Simulation summary

crystal; space group; case; method; remark; dipole moment per step-edge period μ_step (positive for a work function decrease) [D]
titanium nitride TiN; Fm-3m; step running along the [010] direction on the (100) facet, non-reconstructed (601) vicinal slab, 1 ML step height, 12.6 Å terrace width; RPBE on rescaled PBEsol geometries; "rough, as it depends on the slab's thickness; such dipoles came out smaller than the few measured ones"; 0.002
Ru-Al compound RuAl; Pm-3m; step running along the [1-10] direction on the (110) facet, unreconstructed monolayer-high step on vicinal (5 5 -1) with 14.9 Å wide terraces, second most favorable edge termination in PBEsol at the midpoint of the chemical potential range, 7-fold Ru as its least coordinated atom, Al-deficient by 0.5 atoms per step repeat compared with bulk plus terraces; LDA on rescaled PBEsol geometries; "rough, as it depends on the slab's thickness; such dipoles came out smaller than the few measured ones"; -0.026
WSi2; -; step along [1-11] on the (110) surface, C11b structure, unreconstructed, one layer high, from the vicinal (2 1 -1) surface with terraces 5.9 Å wide, third lowest-energy edge termination in PBEsol at midway chemical potentials, whose least coordinated atom is W with 5 neighbours, with 1 fewer Si atom per period than the crystal and its terraces would have; RPBE on rescaled PBEsol geometries; such dipoles came out smaller than the few measured ones; 0.412
molybdenum silicide MoSi2; -; step running along the [001] direction on the (110) facet, C11b structure, unreconstructed, one layer high, from the vicinal (310) surface with terraces 4.5 Å wide; DFT-PBEsol; such dipoles came out smaller than the few measured ones; -0.382
Ni-Al compound NiAl; Pm-3m; surface step running in the [010] direction on the (100) facet with aluminum termination, single-height step on vicinal (201) with 5.7 Å wide terraces, no reconstruction, PBEsol lowest-energy edge at midpoint chemical potentials, minimum coordination number 8 at Al, Al-deficient by 0.5 atoms per repeat unit with respect to the bulk and terraces; r²SCAN+rVV10 on rescaled PBEsol geometries; such dipoles came out smaller than the few measured ones; -0.181
Al-Sc compound Al3Sc; -; open step edge parallel to [11-2] between (111) terraces, L12 structure, unreconstructed, one layer high, from the vicinal (132) surface with terraces 5.8 Å wide, lowest-energy edge termination in PBEsol at midway chemical potentials, whose least coordinated atom is Sc with 6 neighbours, with 0.33 more Sc atoms per period than the crystal and its terraces would have; RPBE on rescaled PBEsol geometries; such dipoles came out smaller than the few measured ones; 1.337
CoSi2; -; B step (close-packed, with a triangular microfacet) on the (111) surface, fluorite structure, unreconstructed, terrace ending in a whole Si-Co-Si layer, one layer high, from the vicinal (221) surface with terraces 10.8 Å wide, third lowest-energy edge termination in PBEsol at midway chemical potentials, whose least coordinated atom is Co with 4 neighbours, with 1 fewer Si atom per period than the crystal and its terraces would have; LDA on rescaled PBEsol geometries; such dipoles came out smaller than the few measured ones; 0.399
NiSi2; -; B step (close-packed, with a triangular microfacet) on the (111) surface, fluorite structure, unreconstructed, terrace ending in a whole Si-Ni-Si layer, one layer high, from the vicinal (553) surface with terraces 14.3 Å wide, second lowest-energy edge termination in PBEsol at midway chemical potentials, whose least coordinated atom is Ni with 4 neighbours, with 1 fewer Si atom per period than the crystal and its terraces would have; DFT-PBEsol; "rough, as it depends on the slab's thickness; such dipoles came out smaller than the few measured ones"; -0.167
Ta; Im-3m; step running along the [001] direction on the (110) facet, non-reconstructed (210) vicinal slab, 1 ML step height, 7.0 Å terrace width; DFT-PBEsol; such dipoles came out smaller than the few measured ones; 0.431
Ru; P63/mmc; step running along the [0001] direction on the (10-10) facet, (6-1-50) vicinal slab, no reconstruction, step height 1 layer, terrace width 14.8 Å, short first interlayer spacing on the terrace, lowest-energy step-edge termination (PBEsol), minimum coordination number 7 at Ru; DFT-PBEsol; such dipoles came out smaller than the few measured ones; 0.228
Rh; Fm-3m; open step edge parallel to [11-2] between (111) terraces, non-reconstructed (243) vicinal slab, 1 ML step height, 8.0 Å terrace width; r²SCAN+rVV10 on rescaled PBEsol geometries; "run without spin, though a magnetic state lies lower; such dipoles came out smaller than the few measured ones"; 0.382
Ir; Fm-3m; densely packed step exposing a triangular microfacet (step B) on the (111) facet, non-reconstructed (331) vicinal slab, 1 ML step height, 5.5 Å terrace width; LDA on rescaled PBEsol geometries; such dipoles came out smaller than the few measured ones; 0.178
Cu; Fm-3m; step running along the [1-12] direction on the (110) facet, non-reconstructed (11 9 -1) vicinal slab, 1 ML step height, 10.3 Å terrace width; DFT-PBEsol; "rough, as it depends on the slab's thickness; such dipoles came out smaller than the few measured ones"; 0.006
Al; Fm-3m; {100}-microfaceted close-packed step (A step) on the (111) surface, non-reconstructed (557) vicinal slab, 1 ML step height, 13.9 Å terrace width; DFT-PBEsol; such dipoles came out smaller than the few measured ones; -0.063
Mo; Im-3m; step running along the [1-11] direction on the (110) facet, non-reconstructed (6 5 -1) vicinal slab, 1 ML step height, 14.1 Å terrace width; LDA on rescaled PBEsol geometries; such dipoles came out smaller than the few measured ones; 0.152
W; Im-3m; step running along the [1-11] direction on the (110) facet, non-reconstructed (4 3 -1) vicinal slab, 1 ML step height, 9.0 Å terrace width; r²SCAN+rVV10 on rescaled PBEsol geometries; such dipoles came out smaller than the few measured ones; 0.200